DFT results

crystal	space group	functional	result
In3Al2P2As3	Imm2	PET-OMat-S+D3(BJ) (machine-learned potential)	G_VRH 32.52 GPa; polycrystalline Young's modulus (Hill) 83.69 GPa; polycrystalline Poisson's ratio ν (Hill average) 0.287; Vickers hardness HV from an empirical formula 4.911 GPa; aggregate compressional wave velocity VP 4.880 km s⁻¹; isotropic aggregate VS 2.668 km s⁻¹
Mg2CuAs2O8	P-1, No. 2	SevenNet-l3i5 (machine-learned potential)	G_VRH 34.95 GPa; polycrystalline Young's modulus (Hill) 89.44 GPa; polycrystalline Poisson's ratio ν (Hill average) 0.279; aggregate compressional wave velocity VP 5.377 km s⁻¹; isotropic aggregate VS 2.975 km s⁻¹; Debye temperature from elastic constants 423.9 K